DFT results

Within DFT-r2SCAN, HfNbCN in P3m1 is found to have an energy of formation of -0.8 eV per atom.
luzonite-type In<sub>3</sub>GaAs<sub>4</sub> in P-43m, cubic was studied in PET-MAD-S 1.6 (machine-learned potential), where its energy of formation equals -0.4 eV per atom.
CrMnSbO<sub>6</sub> in P4<sub>2</sub>nm, tetragonal was studied in PBE+U, where its energy of formation equals -2.0 eV per atom.
WPtTe<sub>4</sub> in P-3m1, trigonal was studied in PET-OMat-S (machine-learned potential) (remark: doubtful: it relaxed to a cell whose proportions differ from the given one's by over 8%), where its energy of formation equals -0.1 eV per atom.
Hf2ZrSiO8 in I-4m2 was studied in MACE-MPA-0+D3(BJ) (machine-learned potential), where its energy of formation equals -3.3 eV per atom.
Within optB88-vdW, eta-Cu<sub>2</sub>In is found to have an energy of formation of 0.1 eV per atom. Experiment gives it a formation enthalpy of -24 kJ/mol (η).
Within DFT-PBEsol, In<sub>5</sub>AlAs<sub>4</sub>P<sub>2</sub> in Pmm2, orthorhombic is found to have an energy of formation of -0.2 eV per atom.
Within DFT-r2SCAN, PbGe in P63/mmc is found to have an energy of formation of 0.3 eV per atom.
Within DFT-PBE, Cs<sub>3</sub>NbO<sub>8</sub> in I-42m, tetragonal is found to have an energy of formation of -1.4 eV per atom.
Within DFT-r2SCAN, HfTiN<sub>2</sub> in C2/m, monoclinic is found to have an energy of formation of -2.0 eV per atom.
Within DFT-PBEsol, Hf<sub>3</sub>SiO<sub>8</sub> in Immm, orthorhombic is found to have an energy of formation of -3.3 eV per atom.
Within DFT-PBEsol, Zr<sub>6</sub>AlSiC<sub>4</sub> in P-6m2, hexagonal (remark: doubtful: it includes the strain energy of another functional's geometry) is found to have an energy of formation of -0.9 eV per atom.
Within DFT-r2SCAN, Ba2PbTiO6 in P4mm is found to have an energy of formation of -2.7 eV per atom.
Hg<sub>2</sub>Zn<sub>2</sub>S<sub>3</sub>Se in P3m1, trigonal was studied in DFT (LDA), where its energy of formation equals -0.5 eV per atom.
Within DFT-PBEsol, Ga<sub>2</sub>O<sub>2</sub>Se in I4/mmm, tetragonal (remark: doubtful: it includes the strain energy of another functional's geometry) is found to have an energy of formation of -1.0 eV per atom.
Within DFT (LDA), PbGe<sub>2</sub> in P-3m1, trigonal is found to have an energy of formation of 0.2 eV per atom.
MnFePtNi<sub>5</sub> in Imma, orthorhombic was studied in DFT-PBE (remark: doubtful: it includes the strain energy of another functional's geometry), where its energy of formation equals -0.2 eV per atom.
LaYTi<sub>2</sub>O<sub>6</sub> in P4/mmm, tetragonal was studied in DFT-PBE (remark: doubtful: it includes the strain energy of another functional's geometry), where its energy of formation equals -3.0 eV per atom.
Within PBE+U, La<sub>3</sub>FePbO<sub>8</sub> in Cmcm, orthorhombic is found to have an energy of formation of -2.9 eV per atom.
BiSbSe4 in Cmcm was studied in DFT-PBE, where its energy of formation equals 0.0 eV per atom.
Within rVV10, PX-phase lead titanate (remark: doubtful: it includes the strain energy of another functional's geometry) is found to have an energy of formation of -2.5 eV per atom. In experiments on PbTiO3 (P4mm), the formation enthalpy is -1195 kJ/mol, or -2.4765 eV/atom (298 K).
Within DFT-PBEsol, In<sub>3</sub>Al<sub>2</sub>BAs<sub>6</sub> in Cm, monoclinic (remark: doubtful: it includes the strain energy of another functional's geometry) is found to have an energy of formation of -0.1 eV per atom.
Within DFT-r2SCAN, Sr2NiWO6 in I4/m is found to have an energy of formation of -2.7 eV per atom.
titanium dioxide in P3<sub>2</sub>21, trigonal was studied in MACE-MPA-0 (machine-learned potential), where its energy of formation equals -3.2 eV per atom. In the lab, TiO2 (phase not stated) shows a formation enthalpy of -3.264 eV/atom (298 K).
Zr<sub>2</sub>S<sub>2</sub>SeTe in Pm, monoclinic was studied in vdW-DF (remark: doubtful: it includes the strain energy of another functional's geometry), where its energy of formation equals -1.3 eV per atom.
Within rVV10, Sc<sub>2</sub>Ge<sub>2</sub>Te<sub>5</sub> in P-3m1, trigonal is found to have an energy of formation of -0.7 eV per atom.
Within PET-OMat-S (machine-learned potential), In₂ZnNi in P-3m1, trigonal is found to have an energy of formation of -0.1 eV per atom.
RuWCN in P3m1 was studied in PBE+SOC (remark: doubtful: it includes the strain energy of another functional's geometry), where its energy of formation equals 0.1 eV per atom.
Cd<sub>2</sub>Mn<sub>2</sub>SeTe<sub>3</sub> in Cm, monoclinic was studied in DFT-PBEsol, where its energy of formation equals -0.2 eV per atom.
Mo<sub>3</sub>InTe<sub>3</sub> in P6<sub>3</sub>/m, hexagonal was studied in DFT-PBE (remark: doubtful: it includes the strain energy of another functional's geometry), where its energy of formation equals -0.2 eV per atom.
Within RPBE, La<sub>5</sub>In<sub>3</sub> in P6<sub>3</sub>/mcm, hexagonal (remark: doubtful: it includes the strain energy of another functional's geometry) is found to have an energy of formation of -0.4 eV per atom.
SnSi<sub>3</sub>O<sub>8</sub> in Fmm2, orthorhombic was studied in DFT-PBE (remark: doubtful: it includes the strain energy of another functional's geometry), where its energy of formation equals -2.3 eV per atom.